Compound; Space group; System; Method; Remark; Result
single BN sheet placed on a single polar sheet of CuInP2Se6; -; commensurate √7×√7/1×1 stack, 19° relative rotation, matching strain applied to the polar layer, its dipole moment directed towards BN, which faces its copper side; r2SCAN+rVV10; not checked against measurements; "interlayer E_bind 15.33 meV/Å²; van der Waals gap (distance between facing atomic planes) 3.460 Å; ΔV (vacuum above minus vacuum below) 0.528 V; electron transfer to BN from the polar layer -5.71 ×10¹² cm⁻²"
bixbyite In2O3; Ia-3; interstitial O, charge +2, atom: O with 2 O at 1.44 to 1.46 Å and 1 In at 2.40 Å, part of the defect; r2SCAN ΔSCF; "such values missed their lab check; less sure, as charge may have moved towards the hole"; "O 1s core-level shift relative to the perfect crystal 5.85 eV; final-state relaxation contribution to the O 1s BE shift from the perfect-lattice value 0.28 eV"
Si3N4 with an overlayer of SiO2; -; "Si atom (bonded to 1 O at 1.70 Å and 1 N at 1.71 Å with an angle of 104°; 0.0 Å from the defect's centre; 0.2 Å into the amorphous Si3N4 from the interface) at a Si dangling bond (backed by two N and one O) (charge -1; 0.2 Å into the amorphous Si3N4 from the interface) in a stack"; HSE06 ΔSCF; "atoms' shifts narrowly missed their lab check; one small model of the interface; the frozen core made Si's shifts 12% too large in test molecules"; Si 2p CLS vs. mean BE inside defect-free a-Si3N4 -1.38 eV
the gas-phase dissociation AlF2Cl → AlF2 + Cl; -; -; ωB97M-V//ωB97X-D3(BJ); not checked against measurements; BDE(0 K) 5.05 eV
Mo(110)-(2×1)-O (θ = 1/2, 3-fold hollow sites); -; "Cl atom (in CH3AlCl; bonded to Al, and to Mo of the surface) of reacted AlMe2Cl (split into CH3AlCl (on Mo and O) and CH3 (on Mo)), coverage 0.89 × 10¹⁴ cm⁻²"; RPBE ΔSCF on r2SCAN+rVV10 geometries; "its lab check passed, but had no case like this; other products may be lower"; EB(Cl 2p3/2) (EF = 0, calibrated to one experimental line) 199.33 eV
dissociative attachment process e + WF2(OH) → F⁻ + WF(OH) in the gas phase; -; -; ωB97M-V//ωB97X-D3(BJ); "not checked against measurements; a ground state's spin is unsure"; thermodynamic threshold (T = 0 K) 1.84 eV
ZrO2 (polar orthorhombic Pca2₁) doped with Ba on 3.12% of the cation sublattice and charge-balanced by vacancies on 1.56% of O sites; -; fully relaxed, single Zr31BaO63 SQS; r2SCAN+rVV10; -; "volume per cation site 34.22 Å³; average polar distortion amplitude per anion, measured from the fluorite positions 0.291 Å"
alpha-quartz SiO2; P3221; Sn on Si's site next to interstitial O, charge +1, spin 1/2, about C1 symmetry, nucleus: Si with 4 O at 1.61 to 1.62 Å, 3.67 Å from the atom with the most spin; DD-PBE0 on HSE06 geometries; -; Voronoi spin population of the atom 0.000 electrons